GaN(10-10) surface carrying 6.1 adsorbed chlorine atoms per nm², with no adsorbates beforehand, reaction HCl(g) → Cl(surface) + 1/2 H2(g), 0.99 nm² supercell by r2SCAN+rVV10 (remark: not checked against measurements; a rebuilt layer, which a real surface needn't reach) -> mean reaction energy between zero coverage and this coverage -0.67 eV
InP(110) surface carrying 8.2 adsorbed bromine atoms per nm², with no adsorbates beforehand, reaction 1/2 Br2(g) → Br(surface), 1.47 nm² supercell by RPBE//r2SCAN+rVV10 (remark: r2SCAN+rVV10 missed its lab check on metals; a rebuilt layer, which a real surface needn't reach) -> mean reaction energy between zero coverage and this coverage -1.03 eV, coverage-averaged reaction energy, 5.4 nm⁻² → this coverage -0.63 eV
NbN(100) surface carrying 7.7 adsorbed hydrogen atoms per nm², with no adsorbates beforehand, reaction H(g) → H(surface), 0.78 nm² supercell by r2SCAN+rVV10 (remark: not checked against measurements; a rebuilt layer, which a real surface needn't reach) -> mean reaction energy between zero coverage and this coverage -2.43 eV
initially bare Rh(111), after adsorbing 4.0 S per nm², reaction S(g) → S(surface), 0.75 nm² cell by RPBE//r2SCAN+rVV10 (remark: r2SCAN+rVV10 missed its lab check; r2SCAN+rVV10's magnetism here may be an artefact) -> mean reaction energy between zero coverage and this coverage -4.86 eV